Calculated properties

A thin (101)-oriented layer of MgTi$_{2}$Ir$_{2}$ (approximately 11 Å thick, indexed in the ordered unit cell, with Co on the outermost Ir sites) was studied in GGA-PBEsol, where its vacuum work function equals 3.8 eV.
Within HSE, a neutral interstitial hydrogen atom (H$_\text{i}$) in CsRbIn$_{2}$O$_{2}$ (Cm, no. 8) (vs. pure elements, 36 atoms/cell) (remark: doubtful: it includes the strain energy of another functional's geometry) is found to have a formation energy E$_{f}$ of 0.7 eV.
Within PET-OMat-S (machine-learned potential), TaIrNiZn (I-4m2) is found to have a K$_{0}$ of 220 GPa.
Within r²SCAN, a lanthanum-for-scandium substitution (La$_\text{Sc}$) in Mg$_{2}$ScZn (I4/mmm, no. 139) (1 of 10 replaced) is found to have a D(E) averaged from about 0.4 eV below to about 0.4 eV above E$_{F}$ of 0.490 states/eV per atom.